{"formula": "α-cristobalite SiO2(101) surface with 4.9 single silanol groups per nm²", "case": "band of the antisymmetric deformation of CH3 bonded to Si (6 modes per cell) at the reacting site before the step O-SiMe3* + MgCp2 → O-Mg(C5H5)* + Si(C5H5)Me3 (earlier: SiMe3(NMe2) binds at O-H and loses NMe2 as HNMe2), 1.6 nm² cell", "xc": "DFT-PBEsol", "remark": "not checked against measurements", "infrared intensity (per cell, field normal to the surface) [km/mol]": 11}